compound, space group, system, theory, remark, result
Hf3Ti7Ga3Sb3, P-62m, "neutral Ga-on-Sb antisite, 32-atom cell, from the pure elements", HSE06, doubtful: it includes the strain energy of another functional's geometry, ΔEf 0.3 eV
WCo3, I4/mmm, -, PBEsol, -, density of states N(E) averaged over approximately EF ± 0.4 eV 1.011 states/eV per atom; near-EF spin polarization -3.64 %; largest on-site spin moment 0.172 μB